Simulation summary

We ran PBEsol on HSE06 geometries on a manganese dopant on a boron site (Mn(B)) in BN (boron nitride) (F-43m) (charge 0, spin 2, about D2d symmetry, nucleus: N with 4 B at 1.54 to 1.57 Å, 3.99 Å from the atom with the most spin, mean of 4 alike) (remark: the ground state is unsure) and found that its isotropic ¹⁴N hyperfine coupling a is 1.41 MHz, its axial ¹⁴N hyperfine coupling b (A∥ = a + 2b) is 0.23 MHz, its quadrupole coupling eQVzz/h of ¹⁴N is -0.42 MHz and its net spin on the atom (in its Voronoi cell) is 0.011 electrons.
When Y on Al's site next to a vacancy of N in wurtzite AlN (P63mc) (charge 0, spin 1/2, about Cs symmetry, nucleus: N with 4 Al at 1.87 to 1.89 Å, 4.18 Å from the atom with the most spin, mean of 2 alike) is calculated with r²SCAN on HSE06 geometries (remark: in a test radical the isotropic part was over 25% off the all-electron value), the isotropic ¹⁴N hyperfine coupling a is 8.87 MHz and the axial ¹⁴N hyperfine coupling b (A∥ = a + 2b) is 1.11 MHz.